{"formula": "Mg3Cd2O5", "sg": "Immm", "case": "+3% equibiaxial strain in (001)", "xc": "DFT (LDA)", "calculated band gap [eV]": 1.23}
{"formula": "InSbTe3", "case": "2D form", "xc": "DFT-PBE", "remark": "doubtful", "electron affinity [eV]": 4.59}
{"formula": "HfSnSi2O8", "sg": "Immm", "xc": "LAK", "formation energy [eV/atom]": -2.74}
{"formula": "SiGe", "sg": "Cm", "case": "+3% biaxial strain in the (001) plane, other dimensions held", "xc": "GFN1-xTB (tight binding)", "calculated smallest direct gap [eV]": 0.446}